DD-RSH-CAM gives Cr on the Mg site in MgAl2O4 spinel (#227) (remark: a charge may not be stable; the carriers may be the host's own; this method missed its lab check) a highest stable charge of 4 e.

r2SCAN with HSE06 band edges gives Cu on the Zr site in monoclinic ZrO2 (remark: the carriers may be the host's own; a charge may not be stable; this method missed its lab check) a highest stable charge of 3 e.

r2SCAN with HSE06 band edges gives a substitutional Li dopant in cubic diamond (C) a highest stable charge of 1 e and a lowest stable charge of -3 e.

DD-RSH-CAM predicts that interstitial Si in wurtzite CdS (P63mc) (remark: a further charge may be stable; a lower state may be missing; the guest may have taken a host atom's site; this method missed its lab check) has a highest stable charge of 4 e.

HSE06 predicts that P on the Nb site in zeta-Nb2O5 (remark: the carriers may be the host's own; a charge may not be stable) has a highest stable charge of 4 e.

DD-RSH-CAM predicts that Cr on the Si site in α-Si3N4 (6c site, 4-fold coordinated by nitrogen, average site–N distance 1.74 Å) (remark: a further charge may be stable; this method missed its lab check) has a highest stable charge of 1 e.

HSE06 predicts that Si on the Te site in rhombohedral Sb2Te3 (site 3a, first coordination shell 6 × Sb, average site–Sb distance 3.17 Å) (remark: a further charge may be stable; this method missed its lab check) has a highest stable charge of 0.00 e and a lowest stable charge of -2 e.

r2SCAN with HSE06 band edges predicts that W on the Sc site in cubic Sc2O3 (site 8a, first coordination shell 6 × O, average site–O distance 2.12 Å) has a highest stable charge of 3 e and a lowest stable charge of -1 e.

HSE06 gives W on the Ce site in ceria (CeO2) (#225) (remark: a further charge may be stable) a highest stable charge of 2 e and a lowest stable charge of 0.00 e.

r2SCAN with HSE06 band edges gives a F interstitial in gallium phosphide (GaP) (remark: a lower state may be missing) a highest stable charge of 1 e and a lowest stable charge of -1 e.

r2SCAN with HSE06 band edges predicts that Mo on Be's site in wurtzite BeO (P63mc) (remark: a further charge may be stable; the carriers may be the host's own; a charge may not be stable) has a highest stable charge of 4 e.

HSE06 gives Sb on the B site in c-BN (remark: a further charge may be stable) a highest stable charge of 2 e and a lowest stable charge of 0.00 e.

DD-RSH-CAM gives Cl on N's site in wurtzite InN (P63mc) (remark: a further charge may be stable; this method missed its lab check) a highest stable charge of 2 e and a lowest stable charge of 0.00 e.

HSE06 predicts that W on the Al site in indium aluminum nitride (InAl7N8) (#8) (ordered compound, not a random alloy, Wyckoff site 4b, 4 × N at d_avg = 1.90 Å) has a highest stable charge of 3 e and a lowest stable charge of -1 e.

DD-RSH-CAM predicts that Na on the Si site in 4H-SiC (site 2a, first coordination shell 4 × C, average site–C distance 1.88 Å) has a highest stable charge of 1 e and a lowest stable charge of -3 e.

HSE06 gives a H interstitial in cubic SrTiO3 (#221) (remark: a lower state may be missing) a highest stable charge of 1 e and a lowest stable charge of 0.00 e.